With DD-RSH-CAM, we obtain for ScAl2N3 [Cmc21] a computed Eg of 5.02 eV.
Calculations on LaMg2TaN4 [P3121] with r²SCAN yield a computed Eg of 2.85 eV.
With HSEsol, we obtain for zinc-blende boron antimonide a computed Eg of 1.17 eV.
With HSE, we obtain for CaTiN₂ [I-42d, tetragonal] a computed Eg of 3.81 eV.